DFT results

TmSb (Fm-3m)
functional: r2SCAN+rVV10
partial DOS of Tm 5d states at E_F per eV and Tm atom: 0.13
partial DOS of Sb 5s states at E_F per eV and Sb atom: 0.00
partial DOS of Sb 5p states at E_F per eV and Sb atom: 0.086

monoclinic Sc₆SiP₂S₃ (#12)
functional: DFT-r2SCAN
partial DOS of Sc 3d states at E_F per eV and Sc atom: 0.47
partial DOS of Si 3p states at E_F per eV and Si atom: 0.12
partial DOS of P 3p states at E_F per eV and P atom: 0.060
partial DOS of S 3p states at E_F per eV and S atom: 0.055

rhombohedral Zr₂Pt₃Au₃ (#155)
functional: DFT-r2SCAN
partial DOS of Zr 4d states at E_F per eV and Zr atom: 0.66
partial DOS of Pt 5d states at E_F per eV and Pt atom: 0.29
partial DOS of Au 5d states at E_F per eV and Au atom: 0.093

trigonal Ca₃YAl₈ (#156)
functional: DFT-r2SCAN
partial DOS of Ca 3d states at E_F per eV and Ca atom: 0.47
partial DOS of Y 4d states at E_F per eV and Y atom: 0.90
partial DOS of Al 3p states at E_F per eV and Al atom: 0.34

tetragonal LaSc₂Mg₃ (#123)
functional: DFT-r2SCAN
partial DOS of La 5d states at E_F per eV and La atom: 1.58
partial DOS of La 4f states at E_F per eV and La atom: 0.13
partial DOS of Sc 3d states at E_F per eV and Sc atom: 1.13

orthorhombic Mg₅RuZn₆ (#65)
functional: DFT-r2SCAN
partial DOS of Ru 4d states at E_F per eV and Ru atom: 0.87
partial DOS of Zn 3d states at E_F per eV and Zn atom: 0.007

monoclinic Ca₈NiAu₂ (#12)
functional: DFT-r2SCAN
partial DOS of Ca 3d states at E_F per eV and Ca atom: 0.47
partial DOS of Ni 3d states at E_F per eV and Ni atom: 0.17
partial DOS of Au 5d states at E_F per eV and Au atom: 0.028

Cu3Sn (P63/mmc)
functional: DFT-r2SCAN
partial DOS of Cu 3d states at E_F per eV and Cu atom: 0.083
partial DOS of Sn 5s states at E_F per eV and Sn atom: 0.054
partial DOS of Sn 5p states at E_F per eV and Sn atom: 0.42

tetragonal Ti₂MnCu (#123)
functional: DFT-r2SCAN
partial DOS of Ti 3d states at E_F per eV and Ti atom: 1.04
partial DOS of Mn 3d states at E_F per eV and Mn atom: 0.46
partial DOS of Cu 3d states at E_F per eV and Cu atom: 0.24

RhPd9Pt2 (P4/mmm)
functional: DFT-r2SCAN
partial DOS of Rh 4d states at E_F per eV and Rh atom: 1.79
partial DOS of Pd 4d states at E_F per eV and Pd atom: 1.24
partial DOS of Pt 5d states at E_F per eV and Pt atom: 1.47

Ca2Mg3Al (R-3m)
functional: DFT-r2SCAN
partial DOS of Ca 3d states at E_F per eV and Ca atom: 0.75
partial DOS of Al 3p states at E_F per eV and Al atom: 0.57

Zr2PdGa3 (Cm)
functional: DFT-r2SCAN
partial DOS of Zr 4d states at E_F per eV and Zr atom: 0.83
partial DOS of Pd 4d states at E_F per eV and Pd atom: 0.23
partial DOS of Ga 4s states at E_F per eV and Ga atom: 0.014
partial DOS of Ga 4p states at E_F per eV and Ga atom: 0.17

orthorhombic SrRh (#63)
functional: DFT-r2SCAN
partial DOS of Sr 4d states at E_F per eV and Sr atom: 0.22
partial DOS of Rh 4d states at E_F per eV and Rh atom: 0.75

Ba6MgCu2 (Immm)
functional: DFT-r2SCAN
partial DOS of Ba 5d states at E_F per eV and Ba atom: 0.78
partial DOS of Cu 3d states at E_F per eV and Cu atom: 0.035

tetragonal LaY₂AlC (#123)
functional: DFT-r2SCAN
partial DOS of La 5d states at E_F per eV and La atom: 0.24
partial DOS of La 4f states at E_F per eV and La atom: 0.024
partial DOS of Y 4d states at E_F per eV and Y atom: 0.30
partial DOS of Al 3p states at E_F per eV and Al atom: 0.38
partial DOS of C 2p states at E_F per eV and C atom: 0.14

hexagonal Nb₄AuC₂Sb (#187)
functional: DFT-r2SCAN
partial DOS of Nb 4d states at E_F per eV and Nb atom: 0.56
partial DOS of Au 5d states at E_F per eV and Au atom: 0.10
partial DOS of C 2p states at E_F per eV and C atom: 0.048
partial DOS of Sb 5s states at E_F per eV and Sb atom: 0.010
partial DOS of Sb 5p states at E_F per eV and Sb atom: 0.097

monoclinic Sc₆GeSb₂Te₃ (#12)
functional: DFT-r2SCAN
partial DOS of Sc 3d states at E_F per eV and Sc atom: 0.71
partial DOS of Ge 4s states at E_F per eV and Ge atom: 0.002
partial DOS of Ge 4p states at E_F per eV and Ge atom: 0.054
partial DOS of Sb 5s states at E_F per eV and Sb atom: 0.004
partial DOS of Sb 5p states at E_F per eV and Sb atom: 0.069
partial DOS of Te 5s states at E_F per eV and Te atom: 0.003

tetragonal TaMoNi₁₄ (#123)
functional: DFT-r2SCAN
partial DOS of Ta 5d states at E_F per eV and Ta atom: 0.21
partial DOS of Mo 4d states at E_F per eV and Mo atom: 0.77
partial DOS of Ni 3d states at E_F per eV and Ni atom: 1.01

Sr2Pt5Ga4 (Fmmm)
functional: DFT-r2SCAN
partial DOS of Sr 4d states at E_F per eV and Sr atom: 0.26
partial DOS of Pt 5d states at E_F per eV and Pt atom: 0.18
partial DOS of Ga 4s states at E_F per eV and Ga atom: 0.056
partial DOS of Ga 4p states at E_F per eV and Ga atom: 0.31

Y3InN2 (P63/mmc)
functional: DFT-r2SCAN
partial DOS of Y 4d states at E_F per eV and Y atom: 0.48
partial DOS of In 5s states at E_F per eV and In atom: 0.043
partial DOS of In 5p states at E_F per eV and In atom: 0.34
partial DOS of N 2p states at E_F per eV and N atom: 0.030

RhIrIn2 (Pmmm)
functional: DFT-r2SCAN
partial DOS of Rh 4d states at E_F per eV and Rh atom: 0.36
partial DOS of Ir 5d states at E_F per eV and Ir atom: 0.42
partial DOS of In 5s states at E_F per eV and In atom: 0.019
partial DOS of In 5p states at E_F per eV and In atom: 0.12

Ti2AuGa (P4/mmm)
functional: DFT-r2SCAN
partial DOS of Ti 3d states at E_F per eV and Ti atom: 0.87
partial DOS of Au 5d states at E_F per eV and Au atom: 0.12
partial DOS of Ga 4s states at E_F per eV and Ga atom: 0.016
partial DOS of Ga 4p states at E_F per eV and Ga atom: 0.14

tetragonal Ti₂MnCo (#123)
functional: DFT-r2SCAN
partial DOS of Ti 3d states at E_F per eV and Ti atom: 0.29
partial DOS of Mn 3d states at E_F per eV and Mn atom: 0.47
partial DOS of Co 3d states at E_F per eV and Co atom: 0.26

hexagonal MgAu₃ (#194)
functional: DFT-r2SCAN
partial DOS of Au 5d states at E_F per eV and Au atom: 0.073